{"formula": "Σ9 (114)[1-10] symmetric tilt grain boundary in bcc W", "case": "pulled along its normal at 0 K with the lateral lattice held, 34-site bicrystal 4.5 Å across at its narrowest with boundaries 13 Å apart, 520 eV cutoff", "xc": "r²SCAN", "mean lateral stress (at the highest normal stress, tension positive) [GPa]": 18.6, "shear stress on the boundary plane (at the highest normal stress) [GPa]": 0.0}